Computed values

Formula; Symmetry; System; Theory; Zero-frequency IPA refractive index n(0); Zero-frequency birefringence at the independent-particle level
BaY2Te4; Pnma; gap: HSE06, wavelength: 750, thickness: 500; r²SCAN with independent particles and HSE06's gap, at long wavelengths; 2.70; 0.058
Ba3In2O6; No. 139; gap: HSE06, wavelength: 532, thickness: 500; r²SCAN with independent particles and HSE06's gap, at long wavelengths; 1.99; 0.030